DFT results

compound & symmetry & method & remark & enthalpy of formation [eV per atom] \\
\hline
Li$_{3}$AgSi$_{2}$O$_{6}$ & P2$_{1}$ & SevenNet-0 (machine-learned potential) & - & -2.21 \\
Ag$_{2}$ZnSiTe$_{4}$ & I$\bar{4}$2m & r²SCAN+D3(BJ) & doubtful: it includes the strain energy of another functional's geometry & -0.17 \\
Sc$_{2}$TaRu$_{3}$Si$_{3}$ & Amm2 & HSE06 & - & -0.99 \\
ordered Ba$_{1.5}$Sr$_{0.5}$PbS$_{4}$ & C2 & WC & doubtful: it includes the strain energy of another functional's geometry & -1.29 \\
Hf$_{2}$Cr$_{3}$Mn & R$\bar{3}$m & AM05 & - & -0.16 \\
MgVPd$_{2}$ & P4/mmm & r2SCAN & - & -0.39 \\
In4BAs4Sb & R3m & r2SCAN & - & -0.04 \\
W$_{4}$C$_{3}$ & I4/mmm & RPA@r²SCAN & - & 0.10 \\
Ti$_{2}$MoGe$_{2}$Si$_{4}$ & C222 & revTPSS & - & -0.63 \\
SrNiGe & P4/nmm & HSE06 & doubtful: it includes the strain energy of another functional's geometry & -0.43 \\
AgAuIn$_{2}$ & P$\bar{3}$m1 & r2SCAN & - & -0.16 \\
MgLi2SiSe4 & Pmn21 & PET-MAD-S 1.6 (machine-learned potential) & - & -1.14 \\
LiCaBN$_{2}$ & I$\bar{4}$m2 & HSE06 & - & -1.03 \\
WTa$_{3}$C$_{4}$ & Amm2 & TM & - & 0.10 \\
KCdYF$_{6}$ & P312 & PET-MAD-S 1.6 (machine-learned potential) & - & -3.44 \\
TiSn & P6$_{3}$/mmc & RPA@r²SCAN & - & -0.15 \\
Zr4O & Pm-3m & LDA & - & -1.32 \\
Sr$_{2}$Ag$_{2}$CoO$_{2}$S$_{2}$ & I4/mmm & r2SCAN & - & -1.53 \\
TiIrHgAl & F$\bar{4}$3m & rVV10 & - & -0.27 \\
AsVO4 & I41/amd & r2SCAN & - & -1.74 \\
ZrGaAl$_{2}$ & I4/mmm & PBEsol & - & -0.52 \\
Ag$_{6}$N$_{2}$O$_{6}$SeS & R3 & SevenNet-l3i5+D3(BJ) (machine-learned potential) & - & -0.20 \\
ZrTaSn$_{2}$S$_{4}$Se$_{4}$ & C2/m & LDA & doubtful: it includes the strain energy of another functional's geometry & -0.82 \\
CaCdZn$_{2}$S$_{4}$ & Amm2 & vdW-DF2 & - & -1.18 \\
BaZrS$_{3}$ (barium zirconium sulfide) & C2/m & rev-vdW-DF2 & - & -2.02 \\
Sc2GeTe & P63/mmc & AM05 & doubtful: it includes the strain energy of another functional's geometry & -1.05 \\
InAl$_{5}$As$_{3}$Bi$_{3}$ & P3m1 & r²SCAN+D3(BJ) & doubtful: it includes the strain energy of another functional's geometry & -0.19 \\
Nb$_{3}$Co$_{2}$In$_{3}$ & P$\bar{6}$2m & PBEsol & - & -0.06 \\
Ta$_{2}$Ru$_{3}$Al & P4/mmm & mBEEF & - & -0.64 \\
TiIrCu$_{4}$ & F$\bar{4}$3m & PET-MAD-S 1.6 (machine-learned potential) & - & -0.21 \\
ordered Mg$_{0.75}$Cd$_{0.25}$Te$_{0.75}$S$_{0.25}$ & R3m & PBEsol & - & -0.81 \\
BaSr$_{3}$Bi$_{2}$O & Immm & HSE06 & - & -1.55 \\